DFT results

r²SCAN predicts that a neutral Hf vacancy (site 1 of 2) in Hf2TiMo3N6 (P1) (36-atom cell, from the pure elements) has a formation energy of 3.9 eV.
MS-PBEl predicts that DyIn2Ni (Cmcm, No. 63) has a net magnetic moment μ of 1.2 μB per atom.
PBEsol predicts that the (110) surface of Y5Ir4Ni (P4/mmm) (9.4 Å film) has a WF of 3.6 eV.
r2SCAN+D3(BJ)-ATM predicts that Sb2OSSe (C2/m) has a directionally averaged hole effective mass (harmonic mean) of 0.927 m0.
HSE06 predicts that a (110)-oriented slab of Ag5La4Sr (about 8 Å thick, with Cd for the outermost Ag) has a WF of 3.2 eV.
PET-OMAD-S (machine-learned potential) gives the point defect V_Ba^{0} (next to 7 Ag) in Ag3Ba4Cu (Pmm2, No. 25) (32-atom cell, from the pure elements) a formation energy of 1.5 eV.
r²SCAN predicts that the point defect H_i^{0} in As3BGa4Sb2 (R3m, No. 160) (40-atom cell) (remark: doubtful) has a total magnetization of the cell of 0.986 Bohr magnetons and a maximum spin magnetic moment on a single atom of 0.170 Bohr magnetons.
PET-OMAD-S (machine-learned potential) gives ordered Mg0.25Hg0.75S (P-43m, No. 215) a cell volume per atom of 25 A^3/atom.